Simulation summary

When Ba2SrPuO6 (P21/c, monoclinic) is calculated with HSE06, the calculated least direct gap is 2.83 eV.

We ran HSE06 on BiMnGaO5 (Pbam, orthorhombic) and found that its calculated band gap is 2.2 eV.

When Y2PtAl6Si4 (R-3m, rhombohedral) is calculated with r²SCAN, the interband ε2 (3 eV) is 17 and the interband ε2 (5 eV) is 12.

When TaNbC2 (R-3m, rhombohedral) is calculated with r²SCAN, the absorption of a small sphere in water (400 to 700 nm) is 24 μm²/μm³ and the absorption of a small sphere in water (700 to 1350 nm) is 4.6 μm²/μm³.

We ran r²SCAN on β-iron tetraphosphide and found that its hole mass (along c) is 0.42 m_e, its hole mass (along a) is 2.2 m_e and its hole mass (along b) is 4.7 m_e.

When SrRh2Al10 (Cmcm) is calculated with r²SCAN, the mean Bader charge (Sr) is 1.22 e, the mean Bader charge (Rh) is -4.23 e and the mean Bader charge (Al) is 0.72 e.

When Ti3NbGa2C2 (P3m1, trigonal) is calculated with r²SCAN, the mean Bader basin volume (Ti) is 9.7 Å³, the mean Bader basin volume (Nb) is 13.8 Å³, the mean Bader basin volume (Ga) is 21.2 Å³ and the mean Bader basin volume (C) is 12.5 Å³.

We ran r²SCAN on Zr2NiP (P21/m, monoclinic) and found that its bulk modulus is 162 GPa.

We ran r²SCAN on Tm2Ni2Al (Immm, orthorhombic) and found that its states at the Fermi level is 0.54 per eV per atom.

When Nb6Mo5Co (Immm, orthorhombic) is calculated with r²SCAN, the shear modulus is 85.5 GPa, the Young's modulus is 226 GPa, the Poisson ratio is 0.32, the density is 9.27 g/cm³, the hydrostatic bulk modulus is 215 GPa and the universal anisotropy index is 0.46.

When MnTl2SiPo4 (I-42m, tetragonal) is calculated with HSE06, the calculated least direct gap is 0.52 eV.

When KVS3 (P21/m, monoclinic) is calculated with HSE06, the calculated least direct gap is 0.80 eV, the calculated band gap with spin-orbit coupling is 0.66 eV and the calculated least direct gap with spin-orbit coupling is 0.80 eV.

We ran r²SCAN on CaPd5P2 (Immm, orthorhombic) and found that its states at the Fermi level is 0.61 per eV per atom.

When YFeF6 (R-3) is calculated with r2SCAN+U, the shear modulus is 19.8 GPa, the Young's modulus is 34.4 GPa, the Poisson ratio is -0.13, the density is 3.39 g/cm³, the hydrostatic bulk modulus is 5.1 GPa and the universal anisotropy index is 6.9.

We ran r²SCAN on CaPdPtGa2 (P4/nmm, tetragonal) and found that its mean Bader charge (Ca) is 1.46 e, its mean Bader charge (Pd) is -0.70 e, its mean Bader charge (Pt) is -1.55 e and its mean Bader charge (Ga) is 0.39 e.

When BaCeAgSe2S (Cmcm, orthorhombic) is calculated with r2SCAN+rVV10, the electron density of states mass is 0.85 m_e, the effective density of conduction states at 300 K is 2e+19 per cm³, the distance to the next conduction band of its spin is 0.19 eV, the hole density of states mass is 25 m_e, the effective density of valence states at 300 K is 3.1e+21 per cm³ and the distance to the next valence band of its spin is 0.00 eV.